Relaxed structures from a DFT study of the reaction Ni(acac)2* → Ni(acac)* + acac* on Al/Ni-terminated NiAl(110) precovered with 4.9 C2H5 per nm²

They can include metastable forms and reference structures, such as a clean host or a free molecule. Learned potentials proposed many of the starting structures, and made any amorphous part.

A slab (Al56C16H40Ni56), relaxed in rev-vdW-DF2 with the first 56 atoms held:
168
Lattice="14.112 0 0 -4.704 11.6418 0 0 0 25" pbc="T T F"
Ni 0 0 6
Ni 7.056 0 6
Al 4.704 0.832 6
Al 11.76 0.832 6
Ni 2.352 1.663 6
Ni 9.408 1.663 6
Al 0 2.495 6
Al 7.056 2.495 6
Ni 4.704 3.326 6
Ni 11.76 3.326 6
Al 2.352 4.158 6
Al 9.408 4.158 6
Ni 0 4.989 6
Ni 7.056 4.989 6
Al -2.352 5.821 6
Al 4.704 5.821 6
Ni 2.352 6.652 6
Ni 9.408 6.652 6
Al 0 7.484 6
Al 7.056 7.484 6
Ni -2.352 8.316 6
Ni 4.704 8.316 6
Al 2.352 9.147 6
Al 9.408 9.147 6
Ni 0 9.979 6
Ni 7.056 9.979 6
Al -2.352 10.81 6
Al 4.704 10.81 6
Ni 3.528 0 8.037
Ni 10.584 0 8.037
Al 1.176 0.832 8.037
Al 8.232 0.832 8.037
Ni 5.88 1.663 8.037
Ni 12.936 1.663 8.037
Al 3.528 2.495 8.037
Al 10.584 2.495 8.037
Ni 1.176 3.326 8.037
Ni 8.232 3.326 8.037
Al -1.176 4.158 8.037
Al 5.88 4.158 8.037
Ni 3.528 4.989 8.037
Ni 10.584 4.989 8.037
Al 1.176 5.821 8.037
Al 8.232 5.821 8.037
Ni -1.176 6.652 8.037
Ni 5.88 6.652 8.037
Al 3.528 7.484 8.037
Al 10.584 7.484 8.037
Ni 1.176 8.316 8.037
Ni 8.232 8.316 8.037
Al -1.176 9.147 8.037
Al 5.88 9.147 8.037
Ni -3.528 9.979 8.037
Ni 3.528 9.979 8.037
Al 1.176 10.81 8.037
Al 8.232 10.81 8.037
Ni 0.004 0.001 9.972
Ni 7.059 0.02 10.045
Al 4.687 0.803 10.008
Al 11.766 0.849 10.044
Ni 4.674 3.309 10.049
Al 2.337 4.139 10.047
Ni 7.057 4.958 10.012
Al 4.717 5.835 10.001
Ni 9.441 6.647 10.041
Ni 2.393 6.674 10.043
Ni -2.358 8.311 10.049
Al 9.413 9.129 10.046
Ni -0.003 9.929 10.02
Al -2.34 10.804 9.999
Ni 2.375 1.665 10.071
Al 0.028 2.501 10.081
Al 7.068 2.502 10.074
Al 9.388 4.125 10.061
Ni -0.044 4.951 10.091
Al -2.335 5.816 10.064
Al 0.033 7.481 10.055
Al 7.074 7.495 10.114
Al 2.373 9.142 10.1
Ni 7.024 9.942 10.143
Al 4.708 10.82 10.069
Ni 9.405 1.664 10.182
Ni 11.775 3.324 10.173
Ni 4.721 8.341 10.238
Ni 5.787 1.641 11.896
Ni 3.577 5.015 11.879
Ni 10.564 4.976 11.907
Ni 5.827 6.56 11.95
Ni -3.442 10.017 11.903
Ni -1.199 11.605 11.931
Ni 13.028 1.68 11.971
Al 1.19 5.805 12.005
Al 8.206 5.794 12.041
Ni -1.131 6.69 11.951
Ni 3.539 10.066 12.007
Al 1.099 10.824 12.039
Al 8.325 10.811 12.03
Ni 5.969 11.604 11.951
Al 1.172 0.777 12.103
Ni 1.23 3.308 12.064
Al 5.857 4.131 12.114
Ni 1.17 8.31 12.086
Ni 8.371 8.314 12.056
Al 8.121 0.851 12.209
Ni 8.162 3.344 12.186
Al -1.163 9.139 12.178
Al 3.538 2.437 12.278
Al 10.544 2.514 12.255
Al 3.504 7.44 12.296
Al 10.644 7.433 12.262
Al -1.132 4.193 12.426
Al 5.943 9.089 12.455
H 11.08 0.337 13.812
C 11.255 1.454 13.89
H 12.38 1.494 13.89
H 8.568 8.535 13.923
H 3.771 10.235 13.907
C 2.559 3.014 14.026
H 1.513 3.43 13.979
C 2.372 7.863 14.043
C 9.576 8.032 13.983
H 1.38 8.398 14
C 3.464 11.316 13.955
C 8.011 3.396 14.229
H 9.065 0.109 14.419
H 3.148 3.877 14.378
C -1.384 4.639 14.424
H 10.211 8.854 14.355
H 8.141 2.348 14.53
H -1.196 5.726 14.511
H 3.012 8.613 14.531
C 6.025 8.753 14.495
H 8.915 3.925 14.563
H 11.639 4.534 14.575
H 1.501 5.909 14.551
H 6.561 7.792 14.582
H 1.409 10.831 14.6
H 5.871 3.389 14.733
H 6.594 5.011 14.749
H 8.801 6.102 14.692
H 1.92 1.045 14.773
H 4.999 8.534 14.838
C 2.272 11.444 14.916
H 6.606 0.836 14.985
C 6.794 3.949 14.973
C 2.208 6.651 14.965
C 9.468 6.913 15.028
C 2.57 1.886 15.068
H 3.164 6.126 15.12
H 7.629 10.166 15.051
H 3.58 1.465 15.198
H 10.447 6.455 15.237
C 10.813 1.849 15.316
H -0.584 2.792 15.329
C 6.656 9.796 15.421
H 9.764 1.589 15.508
H 10.907 2.927 15.491
C -0.604 3.88 15.501
H 0.443 4.214 15.549
H 6.003 10.672 15.542
H 2.544 11.108 15.932
H 2.222 2.25 16.05
H 1.813 6.947 15.953
H 9.061 7.295 15.981
H 11.428 1.331 16.071
H 6.939 3.869 16.068
H 6.834 9.387 16.431
H -1.036 4.046 16.503
